{"formula": "Ca2ZnGa", "sg": "P4/mmm", "xc": "DFT (r2SCAN)", "avg. Bader vol. (Ca) [Å^3]": 15.1, "avg. Bader vol. (Zn) [Å^3]": 31.4, "avg. Bader vol. (Ga) [Å^3]": 35.6}
{"formula": "Ba2SrSb2", "sg": "P4/mbm, #127", "xc": "r²SCAN+rVV10", "Ba 5p orbital occupancy per atom": 6.0, "occupied Ba 5p band center relative to the Fermi level [eV]": -13.54, "Sb 5s orbital occupancy per atom": 1.8, "occupied Sb 5s band center relative to the Fermi level [eV]": -8.09, "Sb 5p orbital occupancy per atom": 4.9, "occupied Sb 5p band center relative to the Fermi level [eV]": -1.26}
{"formula": "K3AlSb2", "sg": "Ibam, #72", "xc": "r²SCAN+rVV10 shifted to the HSE06 gap", "zero-frequency electronic refractive index": 2.61, "ε∞": 6.82, "real part of the complex refractive index at 589 nm": 3.22, "optical birefringence (λ → ∞)": 0.153, "refractive-index anisotropy at 589 nm": 0.268, "direct absorption edge (α = 1 μm⁻¹) [eV]": 1.83}
{"formula": "Ca3RhN3", "sg": "P6_3/m, #176", "xc": "DFT (r2SCAN)", "absorption cross section per unit volume of a small sphere in water from 400 to 700 nm [μm²/μm³]": 6.0, "absorption cross section per unit volume of a small sphere in water from 700 to 1350 nm [μm²/μm³]": 5.6}
{"formula": "Cu3FeS4", "sg": "P-43m, #215", "xc": "DFT (r2SCAN)", "Cu magnetic moment [Bohr magnetons]": -0.05, "Fe magnetic moment [Bohr magnetons]": 2.87}
{"formula": "Ag2SnTe3", "sg": "Cmc2_1, #36", "xc": "r²SCAN+rVV10", "Vzz at the Ag nucleus [×10²¹ V/m²]": 3.55, "(Vxx − Vyy)/Vzz at the Ag site": 0.39, "Vzz at the Sn nucleus [×10²¹ V/m²]": -10.1, "(Vxx − Vyy)/Vzz at the Sn site": 0.75}
{"formula": "CaZnFe(AsO4)2(O2)", "sg": "P-1, #2", "xc": "r²SCAN+U", "cell volume per atom [Å³ per atom]": 12}
{"formula": "Hg(BF4)Cl", "sg": "C2/m, #12", "xc": "r²SCAN+rVV10", "CB effective mass mn* within the layers [m_e]": 0.79, "density-of-states mass of conduction electrons [m_e]": 0.80, "electron effective density of states (Nc) at 300 K [per cm³]": 1.8e+19, "energy distance from the lowest conduction band to the next [eV]": 0.92, "hole effective mass [m_e]": 2.2, "in-plane hole effective mass [m_e]": 1.6}
{"formula": "LaY3Pd12", "sg": "P4/mmm, #123", "xc": "DFT (r2SCAN)", "imaginary part of the dielectric constant due to interband transitions at 3 eV": 21, "imaginary part of the dielectric constant due to interband transitions at 5 eV": 11}
{"formula": "La3Rh2Ir7", "sg": "R-3m, #166", "xc": "DFT (r2SCAN)", "shear modulus G [GPa]": 60.1, "modulus of elasticity [GPa]": 164, "lateral contraction ratio ν": 0.36, "crystal density [g/cm^3]": 14.8, "bulk modulus (K) [GPa]": 196, "universal elastic anisotropy (AU)": 0.77}
{"formula": "SrGaGe2", "sg": "P-3m1, #164", "xc": "DFT (r2SCAN)", "average interband ε₂ between 800 and 2500 nm": 6.7}
{"formula": "RaSrF4", "sg": "I4_1/amd, #141", "xc": "DFT (r2SCAN)", "formation energy from the elements [eV atom⁻¹]": -4.1}